DFT results

AlZr3N [Cmcm, orthorhombic] by PBEsol, quasi-harmonic to first order => average linear thermal expansion coefficient at 300 K (PBEsol) 6.6 ppm/°C, average linear thermal expansion coefficient from 300 to 1000 K calculated with PBEsol 7.3 ppm/°C, average Grüneisen parameter at 300 K (PBEsol) 1.30, isochoric thermal pressure coefficient at 300 K calculated with the PBEsol functional 2.79 MPa/K
MgNaN [P4/nmm, tetragonal] by optB86b-vdW => average volume per atom 13.8 Å3/atom
MnVGe [Pnma, orthorhombic] by r²SCAN => ΔE_f -0.27 eV/atom
Cd2YCa [Fm-3m, cubic] by r²SCAN => ΔE_f -0.39 eV/atom
SnInBr3 [R3c, rhombohedral] by r2SCAN+rVV10 => max. k_t² 4.9 %, largest e_33 over all crystal orientations 0.46 C/m²
AuBi2GeTe5 [P2/m, monoclinic] by HSE06 => computed band gap E_g 0.43 eV
Pa3NaO8 [C2/m, monoclinic], gap: HSE06, wavelength: 589, thickness: 500 by an independent-particle absorption spectrum (r2SCAN+rVV10, shifted to HSE06's gap) => computed absorption onset relative to the band gap 0.14 eV, difference in optical absorption threshold between polarizations 0.09 eV, α(589 nm) 0.00 per μm, maximum theoretical power conversion efficiency (PCE) of a solar absorber layer 500 nm thick 0.0 %, index of refraction n for 589 nm light 2.24, birefringence (λ = 589 nm) 0.079
Zr2B [R-3m, rhombohedral] by r²SCAN => photon-energy span of the hyperbolic band 0.00 eV, C*_ab 7, perceptual lightness L* 81, red–green coordinate a* 0.00, b* component in CIE L*a*b* color space 7, smallest principal plasma frequency ħω_p 2.50 eV